compound, system, method, remark, "In dopant segregation energy referenced to the mid-film position, negative for favorable segregation [eV per In]"
a free-standing (001) film of 6 cation layers cut from polar orthorhombic (Pca21) ZrO2, "polar axis c, 1×2 cell, with 2 × (OH⁻ added on the positive face and H⁺ added on the negative face), doped with 2 In for Zr and 1 O vacancy per 53 Å² cell, dopants in the outermost cation layer at the polarization's positive face", PBEsol on r2SCAN+rVV10 geometries, the same calculation in r2SCAN+rVV10 missed its lab check; includes a lasting rearrangement of the host; includes a rearrangement of a face with the dopants in the middle, -0.155
a free-standing (10-10) film of 6 cation layers cut from wurtzite (P63mc) ZnO, "2×1 cell, bare, doped with 1 In for Zn and 1 N for O per 34 Å² cell, dopants in the second cation layer", PBEsol on r2SCAN+rVV10 geometries, the same calculation in r2SCAN+rVV10 missed its lab check, -0.114